At the r²SCAN+rVV10 level, h-BN [P63/mmc] shows a conduction-band effective mass of 0.54 m_e.